- amorphous-phase HfO2, reaction Hf-O + H2S → Hf-SH + H-O of one molecule with one Hf-O bond, one typical bond, r = 2.01 Å, θ(Hf–O–Hf) = 104°/137° to it, nearest neighbors of attacked Hf: 5 O, of leaving O: 3 Hf: PBE0-D3(BJ) on r²SCAN+rVV10 geometries (remark: a learned potential made the glass) computed zone-center band gap of the bare supercell before adding the molecule 6.44 eV, computed Eg (supercell, Γ, pre-reaction complex) 5.59 eV